First-principles data

crystal & space group & case & method & result \\
\hline
GeTe (germanium telluride) & - & 2D slab & DFT-r2SCAN & electron affinity 3.29 eV \\
ordered Si0.5Ge0.5 & No. 164 & under biaxial strain of +4.5% in the (0001) plane & DFT (LDA) & volume 22.2 Å³/atom \\